First-principles data

[r2SCAN+U] MgV2O2F6 [P1], at 600 K: frequency below which heat is carried (50%) = 58 cm-1, frequency below which heat is carried (90%) = 320 cm-1
[r2SCAN+U] α-Fe2O3 [R-3c], at 300 K: frequency below which heat is carried (50%) = 84 cm-1, frequency below which heat is carried (90%) = 231 cm-1
[r²SCAN] Ge2Pt3 [Pnma, #62], at 300 kelvin: frequency below which heat is carried (50%) = 38 cm-1, frequency below which heat is carried (90%) = 94 cm-1
[r²SCAN] copper(II) aluminate (CuAl2O4) [I41/amd, #141], at 600 kelvin: frequency below which heat is carried (50%) = 149 cm-1, frequency below which heat is carried (90%) = 475 cm-1
[r2SCAN+rVV10] AlCrLa3Se7 [P1, #1], at 300 kelvin: frequency below which heat is carried (50%) = 28 cm-1, frequency below which heat is carried (90%) = 91 cm-1
[r²SCAN] GdInO3 [P63cm], at 300 K: frequency below which heat is carried (50%) = 49 cm-1, frequency below which heat is carried (90%) = 117 cm-1
[r²SCAN] CaO6PtTe [P312, #149], at 300 kelvin: frequency below which heat is carried (50%) = 85 cm-1, frequency below which heat is carried (90%) = 163 cm-1
[r²SCAN] CuPtO2 [Pmna], at 300 K: frequency below which heat is carried (50%) = 62 cm-1, frequency below which heat is carried (90%) = 145 cm-1
[r2SCAN+U] MnNi2O6Sn [R3, #146], at 300 kelvin: frequency below which heat is carried (50%) = 75 cm-1, frequency below which heat is carried (90%) = 143 cm-1
[r2SCAN+U] Fe4NiO8Zn [R3m, #160], at 300 kelvin: frequency below which heat is carried (50%) = 70 cm-1, frequency below which heat is carried (90%) = 244 cm-1
[r²SCAN] Ge2HoIr [Immm, #71], at 600 kelvin: frequency below which heat is carried (50%) = 45 cm-1, frequency below which heat is carried (90%) = 106 cm-1
[r²SCAN] tugtupite (AlBeClNa4O12Si4), at 300 kelvin: frequency below which heat is carried (50%) = 50 cm-1, frequency below which heat is carried (90%) = 296 cm-1